Crystal & Space group & System & Functional & Remark & Result \\
\hline
LaCu2Ge2 & I4/mmm & - & WC & - & density of states within about 0.2 eV of the Fermi level 0.284 states/eV per atom \\
MgHgSiGeAs4 & I-4, #82 & - & PET-OMat-S (machine-learned potential) & - & shear modulus (Hill average) 26.96 GPa; Young's modulus (Hill average) 69.42 GPa; elastic constant C11 81.82 GPa; elastic constant C12 41.52 GPa; elastic constant C13 43.18 GPa; elastic constant C33 71.45 GPa \\
MgPtPd2 & P4/mmm & -2% biaxial strain in the (001) plane & vdW-DF-cx & doubtful & energy relative to the unstrained cell 5.806 meV/atom \\
Ag3SbTe3 & R3c, #161 & - & HSE & - & electron effective mass 0.32 m_e \\
indium gallium aluminum phosphide (In2Ga2AlP5) & Imm2, #44 & - & GGA-PBEsol & - & bulk modulus 77 GPa \\
RbK5P2 & P3m1 & +1.5% biaxial strain in the (0001) plane, other dimensions held & Hartree-Fock & without LO-TO splitting & highest zone-center phonon 182 cm-1 \\
cesium potassium bromide (CsKBr2) & R-3m, #166 & - & DFT-LDA & - & volume 37.5 Å³/atom \\
Ca-Ga-Al compound CaGa3Al4 & P4/mmm, #123 & in the SrGa3Al4 lattice & r²SCAN & - & density of states within about 0.2 eV of the Fermi level 0.233 states/eV per atom \\
magnesium mercury selenide (Mg3HgSe4) & P-43m, #215 & - & PET-OMAD-S (machine-learned potential) & - & longitudinal speed of sound in a polycrystal 3.713 km/s; transverse speed of sound in a polycrystal 1.636 km/s; elastic Debye temperature 183.8 K \\
calcium lanthanum nickel silicide (CaLaNi2Si4) & Amm2, #38 & +3% (100) biaxial strain, out-of-plane dimension fixed & DFT-LDA & - & density of states within about 0.2 eV of the Fermi level 0.449 states/eV per atom \\
vanadium molybdenum arsenide (VMoAs2) & P-3m1, #164 & - & r²SCAN & - & density 7.918 g/cm³; mean distance to the nearest neighbour 2.502 Å; lattice constant a 3.299 Å; lattice constant c 6.603 Å; mean distance from the As site to its 6 nearest neighbours 2.521 Å \\
LiGaSe2 & I-42d & - & HISS+SOC & - & electron effective mass 0.26 m_e \\